[r²SCAN] Ta₄MoFe (102) surface in P4/mmm: surface energy = 2.96 J/m2
[r2SCAN+rVV10] RbKPbSnBr₂Cl₄ (101) surface in P-1: surface energy = 0.25 J/m2
[r2SCAN+rVV10] LiTl2In3F12 in P21/c, (012) surface (remark: perhaps lowered by a distortion): surface energy = 0.52 J/m2
[r²SCAN] KBa₂O(AsO₄) in I4/mcm, (111)-oriented surface: surface energy = 0.63 J/m2
[r²SCAN] CrB-type niobium monoboride (010) surface in Cmcm: surface energy = 3.46 J/m2
[r²SCAN] ordered Mg₀.₂₅Zn₀.₇₅O (100) surface in Pmn2₁: surface energy = 1.27 J/m2
[r²SCAN] NaBa₂AlO₄ (110) surface in Cmc2₁: surface energy = 0.55 J/m2
[r²SCAN] Ca₃NTe (100) surface in Pm-3m: surface energy = 0.30 J/m2
[r²SCAN] CsAg₇Bi₈F₃₂ (010) surface in Immm: surface energy = 0.34 J/m2
[r²SCAN] La₂Te₂O₇ (100) surface in Fd-3m (remark: perhaps lowered by a distortion): surface energy = 0.32 J/m2
[r²SCAN] CoMnTe₂ (10-10) surface in P-3m1: surface energy = 0.52 J/m2
[r²SCAN] double perovskite Ba₂MgMoO₆ (111) surface: surface energy = 1.22 J/m2
[r²SCAN] Na₃CrO₄ (221) surface in P-42m: surface energy = 0.65 J/m2
[r²SCAN] BiW2Se3SBr2Cl in P1, (001) surface: surface energy = 0.02 J/m2
[r2SCAN+rVV10] Na7Mg8CdOF23 in Pm, (10-1) surface: surface energy = 0.78 J/m2
[r²SCAN] Ni₂Pt₇ (103) surface in I4/mmm: surface energy = 1.95 J/m2